First-principles data

[PBEsol on HSE06 geometries] wurtzite aluminum nitride, Li-C pair (Li_Al–C_N), charge 0, spin 1/2, about Cs symmetry, nucleus: Al with 3 N at 1.87 to 1.89 Å and 1 C at 2.21 Å, 2.21 Å from the atom with the most spin, mean of 2 alike (remark: this charge is never the stable one; the isotropic part lacks core polarization): ²⁷Al isotropic hyperfine coupling constant = 26.5 MHz, ²⁷Al anisotropic hyperfine constant b (A∥ = a + 2b) = 8.48 MHz
[G0W0@ωB97X-D3(BJ)//ωB97X-D3(BJ)] gaseous PtOCl2, name: dichlorooxoplatinum (remark: not checked against measurements; a ground state's spin is unsure): EB of occupied level 19 (numbered from the HOMO, degenerate levels grouped) = 15.7 eV, EB of occupied level 20 (numbered from the HOMO, degenerate levels grouped) = 16.3 eV, EB of occupied level 21 (numbered from the HOMO, degenerate levels grouped) = 16.8 eV, EB of occupied level 22 (numbered from the HOMO, degenerate levels grouped) = 17.2 eV, EB of occupied level 23 (numbered from the HOMO, degenerate levels grouped) = 17.3 eV, EB of occupied level 24 (numbered from the HOMO, degenerate levels grouped) = 25.2 eV
[DD-RSH-CAM] InAlP2 (P-4m2), Sc on In's site: only thermodynamically stable charge state = 0.00 e
[PBEsol on r2SCAN geometries] HfB2 (P6/mmm), Ag migration by the vacancy mechanism, on Hf's site, paired with a vacancy of Hf (remark: the same calculation in r2SCAN missed its lab check; may not be converged with the cell's size): extrinsic diffusion activation energy (fixed vacancy concentration) = 5.23 eV
[r2SCAN + Kubo-Greenwood on PBEsol geometries] nickel monoaluminide (NiAl) (Pm-3m), random distribution of Rh on the Ni sublattice, Ni-site fraction 24%, overall site fraction 11.8/100, no phonons, direction-averaged: residual (zero-temperature) resistivity = 22.1 μΩ-cm, residual electrical resistivity normalized by defect concentration = 1.9 μΩ cm per % of sites
[optB88-vdW//rev-vdW-DF2] reaction Hf(MeCp)2* → Hf(MeCp)* + (MeCp)* on Hf/N-terminated HfN(100) (remark: the same calculation in rev-vdW-DF2 missed its lab check; only an estimate, as no saddle converged): forward activation barrier from the adsorbed reactant = 0.63 eV
[r2SCAN with a full core hole] a-In–Ga–Zn–O with cation ratio In:Ga:Zn = 1:1:4, O atom (neighbours Zn at 2.00 Å (which has 4 O), Zn at 2.00 Å (5 O), In at 2.08 Å (5 O), Ga at 2.15 Å (5 O)), sample 6, generated by quenching, no defect introduced, smeared by 1 eV, energy axis anchored to the peak position measured for ZnO (remark: such values missed their lab check; a learned potential made the glass): O K-edge XANES onset energy at σ = 0.25 Mb = 531.72 eV, normalized first moment of the O K-edge XAS spectrum over 528–548 eV = 538.72 eV, X-ray absorption peak energy Ep (O K edge, 1st of 2 peaks) = 533.8 eV, O K-edge NEXAFS peak energy (2nd peak out of 2) = 540.4 eV
[LAK on r2SCAN geometries] amorphous In2O3, O atom (bonded to 3 In; 3.38 Å from the defect) at interstitial H (charge +1; as a hydroxyl; nearest metals In at 2.6 Å, In at 2.7 Å, In at 2.8 Å, In at 2.9 Å and In at 2.9 Å) (remark: such values missed their lab check; a learned potential made the glass): ¹⁷O quadrupolar coupling constant C_Q = 3.85 MHz
[r2SCAN] amorphous In-Ga-Zn oxide (In:Ga:Zn = 1:4:1), O atom (bonded to 2 Ga; to 3 Ga without the defect; 1.55 Å from the defect) at interstitial H (charge -1; as a hydroxyl; nearest metals Ga at 2.2 Å, Ga at 2.7 Å, Ga at 2.7 Å, Ga at 2.8 Å and In at 3.0 Å) (remark: not checked against measurements; a learned potential made the glass; metals trap two of the electrons, and in HSE06 such forms are almost never as stable as charge +1; includes a lasting rearrangement of the glass; without the cell's charged background, about 0.2 eV higher per unit of positive charge; with the core hole its sign may differ): initial-state O 1s core-level binding energy shift relative to the O average in the defect-free film = -0.46 eV, O 1s binding energy shift in the initial-state approximation, relative to the same atom without the defect = -0.46 eV
[PBEsol on HSE06 geometries] cubic gallium phosphide, Os-on-Ga substitution, charge 0, spin 1/2, about C3v symmetry, nucleus: Ga with 4 P at 2.36 to 2.40 Å, 3.82 Å from the atom with the most spin, mean of 6 alike (remark: the isotropic part lacks core polarization): A_iso(⁶⁹Ga) = 23.1 MHz, Ga-69 dipolar hyperfine constant A_dip (A∥ = A_iso + 2A_dip) = 1.05 MHz
[HSE06] alpha-germanium, Cd substitutional, at the measured lattice, charge 0, spin 1, about C3v symmetry, nucleus: Ge with 4 Ge at 2.45 Å, 6.12 Å from the atom with the most spin, mean of 6 alike (remark: probably depends on the cell's size; sensitive to the k-mesh; the isotropic part lacks core polarization): ⁷³Ge Fermi contact hyperfine interaction = -0.14 MHz, ⁷³Ge dipolar hyperfine constant T (A∥ = a_iso + 2T) = -0.61 MHz
[transition-state theory on rev-vdW-DF2//r2SCAN+rVV10] clean InAs(001)-β2(2×4), reaction Zn(CH3)2(g) → ZnCH3* + CH3* (dissociative adsorption; ZnCH3 goes to the As atom and CH3 to the In atom) at a threefold atom at the trench's edge and the dimer atom that it bears (bare In and bare As), 2.96 nm² cell (remark: r2SCAN+rVV10 missed its lab check on barriers): decadic logarithm of the rate per available site in 1/s, from the gas phase over the barrier, at 1 Torr and 400 °C = 2.0, decadic logarithm of the rate per available site in 1/s, from the gas phase over the barrier, at 1 Torr and 550 °C = 2.0, decadic logarithm of the rate per available site in 1/s, from the gas phase over the barrier, at 1 Torr and 700 °C = 2.1, base-10 logarithm of the rate constant (s⁻¹) at 400 °C, with the adsorbed state as the initial state = 9.3, base-10 logarithm of the rate constant (s⁻¹) at 550 °C, with the adsorbed state as the initial state = 9.9, base-10 logarithm of the rate constant (s⁻¹) at 700 °C, with the adsorbed state as the initial state = 10.3
[ωB97X-D3(BJ)] the reactant complex of the gas-phase oxidative addition RhCl(CO) + PH3 → RhH(PH2)Cl(CO), triplet: ΔS(298 K, 1 bar) relative to separated reactants = -120.6 J/(mol K), sum of Hirshfeld charges on the atoms of the first reactant = -0.19 e, α minus β electron population on the first reactant's atoms = 1.86
[ωB97M-V//ωB97X-D3(BJ)] gas-phase dissociation Co(CO)2(NO)(NMe3)⁺ → Co(CO)(NO)(NMe3)⁺ + CO (remark: not checked against measurements; far from the other functionals; spin-contaminated): dissociation energy (T = 0 K) = 0.84 eV
[r2SCAN] ruthenium aluminide (RuAl) (Pm-3m), cleavage fracture on a (110) plane decorated with Al_Ru substitutional defects, 1.99 Al per nm² or 1 per 4 primitive cells of the plane, neutral cell, cut between atomic planes 2.11 Å apart, with Ru and Al outermost on both sides, with Al on the relaxed surface after cleaving (remark: r2SCAN probably overstates the clean faces' magnetism): workfunction (of the face with Al) = 4.73 eV
[r2SCAN + T-matrix] wurtzite beryllium oxide (P63mc), In-on-Be substitution, defect charge of +1 (remark: not checked against measurements; the defect's scattering is probably a little low; a charged defect's resonance can depend on the cell's size): lowest phonon resonance frequency (sharp or broad resonance) in the scattering phase shifts = 3.5 THz